Relaxed structures from a DFT study of Ru at the Σ27 (115)[1-10] symmetric tilt grain boundary in fcc Cu

They can include metastable forms and reference structures, such as a clean host or a free molecule. Learned potentials proposed many of the starting structures, and made any amorphous part.

A bicrystal and its third vector (Cu215Ru), relaxed in r2SCAN:
216
Lattice="7.5851 0 0 0 13.1378 0.0004 0 0.0007 24.9999" pbc="T T T"
Cu 2.517 7.572 0.285
Cu 5.045 7.572 0.285
Cu 7.574 7.573 0.289
Cu 1.252 2.953 0.716
Cu 3.781 2.953 0.714
Cu 6.31 2.953 0.715
Cu 1.255 5.51 1.007
Cu 3.781 5.509 1.011
Cu 6.308 5.51 1.007
Cu 2.516 10.708 0.963
Cu 5.047 10.708 0.963
Cu 7.574 10.705 0.966
Cu 1.253 12.787 1.397
Cu 3.781 12.789 1.397
Cu 6.309 12.787 1.397
Cu 3.781 8.718 2.046
Cu 1.256 8.717 2.051
Cu 6.308 8.717 2.051
Cu 2.516 1.593 2.287
Cu 5.046 1.593 2.287
Cu 7.574 1.592 2.287
Cu 2.517 4.091 2.636
Cu 5.046 4.091 2.636
Cu 7.574 4.092 2.634
Cu 2.519 6.68 3.013
Cu 5.045 6.68 3.013
Cu 7.574 6.68 3.008
Cu 1.252 10.973 3.098
Cu 3.782 10.973 3.092
Cu 6.312 10.973 3.098
Cu 1.253 0.132 3.822
Cu 3.782 0.129 3.819
Cu 6.31 0.132 3.822
Cu 1.253 2.542 4.24
Cu 3.782 2.539 4.236
Cu 6.31 2.542 4.24
Cu 2.521 9.146 4.19
Cu 5.043 9.146 4.19
Cu 7.575 9.14 4.187
Cu 1.254 4.978 4.604
Cu 3.782 4.974 4.61
Cu 6.31 4.978 4.604
Cu 1.256 7.334 5.245
Cu 3.782 7.334 5.249
Cu 6.309 7.334 5.245
Cu 2.518 11.626 5.172
Cu 5.046 11.626 5.172
Cu 7.575 11.627 5.175
Cu 2.519 0.901 5.82
Cu 5.046 0.901 5.82
Cu 7.575 0.902 5.819
Cu 2.518 3.283 6.247
Cu 5.047 3.283 6.247
Cu 7.575 3.287 6.243
Cu 1.254 9.859 6.259
Cu 3.783 9.864 6.267
Cu 6.311 9.859 6.259
Cu 2.519 5.668 6.677
Cu 5.046 5.668 6.677
Cu 7.575 5.67 6.672
Cu 2.518 8.085 7.33
Cu 5.048 8.085 7.33
Cu 7.575 8.084 7.33
Cu 1.256 12.373 7.26
Cu 3.783 12.367 7.254
Cu 6.309 12.373 7.26
Cu 1.255 1.598 7.887
Cu 3.783 1.586 7.892
Cu 6.311 1.598 7.887
Cu 1.255 4.029 8.252
Cu 3.783 4.018 8.257
Cu 6.312 4.029 8.252
Cu 2.518 10.568 8.338
Cu 5.048 10.568 8.338
Cu 7.576 10.561 8.333
Cu 1.255 6.436 8.675
Cu 3.783 6.435 8.675
Cu 6.311 6.436 8.675
Cu 1.255 8.722 9.412
Cu 3.783 8.729 9.411
Cu 6.311 8.722 9.412
Cu 2.541 13.022 9.504
Cu 5.026 13.022 9.504
Ru 7.576 13.024 9.519
Cu 2.519 2.478 9.861
Cu 5.048 2.478 9.861
Cu 7.576 2.499 9.864
Cu 2.518 4.971 10.202
Cu 5.049 4.971 10.202
Cu 7.576 4.981 10.204
Cu 1.258 10.954 10.488
Cu 3.784 10.975 10.479
Cu 6.309 10.954 10.488
Cu 1.258 6.907 11.108
Cu 3.784 6.899 11.104
Cu 6.31 6.907 11.108
Cu 1.256 1.103 11.514
Cu 3.784 1.089 11.501
Cu 6.312 1.103 11.514
Cu 2.522 8.977 11.551
Cu 5.045 8.977 11.551
Cu 7.576 8.974 11.552
Cu 1.255 3.638 11.786
Cu 3.784 3.628 11.78
Cu 6.313 3.638 11.786
Cu 2.517 12.167 12.21
Cu 5.05 12.167 12.21
Cu 7.576 12.17 12.206
Cu 2.521 5.58 12.796
Cu 5.046 5.58 12.796
Cu 7.576 5.583 12.796
Cu 1.255 10.199 13.21
Cu 3.784 10.211 13.203
Cu 6.313 10.199 13.21
Cu 2.519 2.451 13.47
Cu 5.049 2.451 13.47
Cu 7.576 2.457 13.476
Cu 1.255 7.642 13.511
Cu 3.783 7.646 13.506
Cu 6.312 7.642 13.511
Cu 1.255 0.369 13.899
Cu 3.784 0.368 13.89
Cu 6.313 0.369 13.899
Cu 1.255 4.439 14.558
Cu 3.783 4.437 14.559
Cu 6.312 4.439 14.558
Cu 2.517 11.563 14.779
Cu 5.05 11.563 14.779
Cu 7.576 11.561 14.779
Cu 2.521 9.065 15.132
Cu 5.045 9.065 15.132
Cu 7.576 9.061 15.134
Cu 2.518 6.478 15.513
Cu 5.048 6.478 15.513
Cu 7.576 6.477 15.516
Cu 1.255 2.178 15.602
Cu 3.784 2.179 15.602
Cu 6.312 2.178 15.602
Cu 1.254 13.018 16.321
Cu 3.783 13.02 16.317
Cu 6.313 13.018 16.321
Cu 2.517 4.007 16.692
Cu 5.049 4.007 16.692
Cu 7.576 4.007 16.693
Cu 1.254 10.61 16.737
Cu 3.783 10.613 16.732
Cu 6.312 10.61 16.737
Cu 1.255 8.178 17.108
Cu 3.783 8.178 17.108
Cu 6.31 8.178 17.108
Cu 2.519 1.521 17.676
Cu 5.047 1.521 17.676
Cu 7.576 1.521 17.677
Cu 1.254 5.819 17.748
Cu 3.782 5.818 17.742
Cu 6.311 5.819 17.748
Cu 2.519 12.249 18.321
Cu 5.047 12.249 18.321
Cu 7.576 12.249 18.322
Cu 2.52 9.866 18.745
Cu 5.045 9.866 18.745
Cu 7.575 9.866 18.748
Cu 1.253 3.29 18.761
Cu 3.783 3.29 18.758
Cu 6.312 3.29 18.761
Cu 2.519 7.482 19.176
Cu 5.045 7.482 19.176
Cu 7.574 7.484 19.178
Cu 1.254 0.775 19.761
Cu 3.783 0.775 19.758
Cu 6.311 0.775 19.761
Cu 2.518 5.067 19.828
Cu 5.046 5.067 19.828
Cu 7.575 5.067 19.83
Cu 1.254 11.555 20.389
Cu 3.782 11.556 20.39
Cu 6.311 11.555 20.389
Cu 2.518 2.579 20.829
Cu 5.046 2.579 20.829
Cu 7.575 2.579 20.833
Cu 1.256 9.121 20.756
Cu 3.782 9.122 20.757
Cu 6.308 9.121 20.756
Cu 1.254 6.71 21.177
Cu 3.782 6.711 21.177
Cu 6.309 6.71 21.177
Cu 1.254 4.416 21.909
Cu 3.782 4.416 21.907
Cu 6.309 4.416 21.909
Cu 2.517 0.119 21.998
Cu 5.047 0.119 21.998
Cu 7.574 0.12 21.999
Cu 2.518 10.67 22.361
Cu 5.046 10.67 22.361
Cu 7.574 10.667 22.358
Cu 2.518 8.171 22.708
Cu 5.045 8.171 22.708
Cu 7.574 8.172 22.704
Cu 1.254 2.163 22.97
Cu 3.781 2.162 22.968
Cu 6.309 2.163 22.97
Cu 1.251 6.236 23.606
Cu 3.781 6.234 23.606
Cu 6.311 6.236 23.606
Cu 2.517 4.157 24.043
Cu 5.045 4.157 24.043
Cu 7.574 4.158 24.045
Cu 1.252 12.072 23.997
Cu 3.781 12.074 23.999
Cu 6.311 12.072 23.997
Cu 1.252 9.525 24.278
Cu 3.781 9.527 24.279
Cu 6.311 9.525 24.278
Cu 2.517 0.995 24.717
Cu 5.045 0.995 24.717
Cu 7.574 0.995 24.718

A bicrystal and its third vector (Cu71Ru), relaxed in r2SCAN:
72
Lattice="2.5284 0 0.0001 0 13.1378 0.0022 0.0008 0.0042 25.0099" pbc="T T T"
Cu 2.527 7.562 0.272
Cu 1.262 2.952 0.716
Cu 2.527 10.713 0.947
Cu 1.262 5.504 1.006
Cu 1.262 12.79 1.396
Cu 1.262 8.715 2.025
Cu 2.527 1.593 2.288
Cu 2.527 4.089 2.637
Cu 2.527 6.681 3.008
Cu 1.263 10.967 3.08
Cu 1.263 0.126 3.816
Cu 1.263 2.539 4.236
Cu 2.527 9.135 4.167
Cu 1.262 4.979 4.602
Cu 1.263 7.336 5.247
Cu 2.527 11.616 5.157
Cu 2.527 0.898 5.809
Cu 2.527 3.285 6.239
Cu 1.263 9.845 6.242
Cu 2.527 5.673 6.67
Cu 1.263 12.347 7.238
Cu 2.527 8.085 7.341
Cu 1.263 1.598 7.878
Cu 1.263 4.029 8.242
Cu 2.527 10.528 8.333
Cu 1.263 6.428 8.674
Cu 1.263 8.698 9.434
Ru 2.528 13.008 9.521
Cu 2.527 2.513 9.867
Cu 2.527 4.97 10.197
Cu 1.263 10.909 10.523
Cu 1.264 6.88 11.119
Cu 1.263 1.131 11.541
Cu 2.528 8.941 11.584
Cu 1.264 3.656 11.797
Cu 2.527 12.177 12.224
Cu 2.528 5.584 12.82
Cu 1.264 10.203 13.217
Cu 2.528 2.474 13.489
Cu 1.264 7.641 13.532
Cu 1.264 0.384 13.916
Cu 1.264 4.453 14.587
Cu 2.528 11.57 14.781
Cu 2.529 9.073 15.147
Cu 2.528 6.49 15.542
Cu 1.264 2.188 15.62
Cu 1.264 13.024 16.33
Cu 2.528 4.012 16.715
Cu 1.264 10.62 16.742
Cu 1.264 8.188 17.123
Cu 2.528 1.523 17.689
Cu 1.264 5.826 17.761
Cu 2.528 12.251 18.33
Cu 1.264 3.29 18.775
Cu 2.528 9.87 18.755
Cu 2.529 7.487 19.189
Cu 1.264 0.774 19.769
Cu 2.529 5.069 19.837
Cu 1.264 11.555 20.396
Cu 2.528 2.577 20.84
Cu 1.264 9.123 20.764
Cu 1.264 6.711 21.185
Cu 1.265 4.415 21.914
Cu 2.528 0.118 22.001
Cu 2.528 10.669 22.367
Cu 2.529 8.171 22.712
Cu 1.264 2.159 22.976
Cu 1.264 6.231 23.608
Cu 2.528 4.154 24.049
Cu 1.264 12.08 24.002
Cu 1.264 9.527 24.283
Cu 2.528 1.002 24.73
